DFT results

| Compound | System | Functional | Remark | Co 2p3/2 core-level shift with respect to the substrate line [eV] |
|---|---|---|---|---|
| bare Co(0001) | surface Co atom (bonded to 9 Co, and to F of the adsorbate; 0.1 Å above the adsorbate-free surface's top heavy atom; one of 3 alike) beside reacted CF2 (split into CF (on Co) and F (on Co)), coverage 1.19 per nm² | RPBE ΔSCF on r2SCAN+rVV10 geometries | its lab check passed, but had no case like this; other products may be lower; about the mean of a spin-split line | -0.17 |